1. amorphous HfO2 with 6.7 F per nm², surface Hf atom (bonded to 5 O and F, and to O of the adsorbate; 3.4 Å below the adsorbate-free surface's top heavy atom) beside intact adsorbed MoO2Cl2, coverage 0.84 per nm²: HSE06 ΔSCF on r2SCAN+rVV10 geometries (remark: its lab check passed, but had no case like this; one small patch, and a learned potential made the glass; the surface is metastable, as it has a lower form; its calibration, in a metal, may not carry over; at best metastable, as a reacted form is lower; less sure for a transition metal in a compound) Hf 4f7/2 binding energy (referenced to the vacuum level of the adsorbate-free surface, calibrated to one measured line) 22.40 eV